First-principles data

At the PBEsol level, a two-dimensional crystal of W2MoSe6 shows an electron affinity of 3.62 eV.
At the PBE level, a sheet of SnGeSb4S8 (remark: doubtful) shows an electron affinity of 5.96 eV.
According to r2SCAN, a two-dimensional crystal of In6TeS2Se3 (remark: doubtful) has an electron affinity of 4.25 eV.
At the r2SCAN level, a two-dimensional crystal of CdGeI6 (ε_biax = +1.6% in plane) shows an electron affinity of 5.78 eV.
At the PBE level, a sheet of AgBiCl4 (+1% uniaxial strain along a shortest lattice vector) shows an electron affinity of 4.88 eV.
According to HSE06@PBE, a sheet of GaTe (on the lattice of GaSe) has an electron affinity of 3.31 eV.
According to LDA, a two-dimensional crystal of ZrNCl (uniaxial ΔL/L_0 = +0.75% along the in-plane direction orthogonal to a shortest lattice vector) has an electron affinity of 5.06 eV.
According to PBE, a two-dimensional crystal of ordered Sn0.5Ge0.5Bi2Te4 (ε_biax = +1.2% in plane) has an electron affinity of 4.46 eV.